Compound	Symmetry	Method	Result
InAg2Se3	Cc, #9	r²SCAN+rVV10	electrons per atom (filled shells, Ag 4d) 9.7; band centre from the Fermi level (filled shells, Ag 4d) -3.62 eV; electrons per atom (filled shells, In 5s) 1.0; band centre from the Fermi level (filled shells, In 5s) -6.16 eV; electrons per atom (filled shells, In 5p) 1.6; electrons per atom (filled shells, Se 4p) 4.7
In3Sn	I4/mmm	r2SCAN meta-GGA	electrons per atom (filled shells, Sn 5p) 2.3; band centre from the Fermi level (filled shells, Sn 5p) -3.09 eV
Zn2CoTi2	I4/mmm, #139	r2SCAN meta-GGA	electrons per atom (filled shells, Ti 3d) 3.1; band centre from the Fermi level (filled shells, Ti 3d) -1.82 eV; electrons per atom (filled shells, Co 3d) 7.8; band centre from the Fermi level (filled shells, Co 3d) -2.55 eV; electrons per atom (filled shells, Zn 3d) 10; band centre from the Fermi level (filled shells, Zn 3d) -7.64 eV
La2Ir2Si	C2/c	r2SCAN meta-GGA	electrons per atom (filled shells, Si 3p) 2.7; band centre from the Fermi level (filled shells, Si 3p) -3.62 eV